Computed values

DFT-r2SCAN run on RbLiMoO4 (space group Cc) finished: conduction-band density-of-states effective mass = 18 m_0, CB effective density of states at 300 K = 2e+21 cm⁻³, energy offset of the second conduction band from the first = 0.00 eV, effective hole mass = 9.3 m_0, valence-band density-of-states effective mass = 11 m_0, effective DOS Nv (T = 300 K) = 9.4e+20 cm⁻³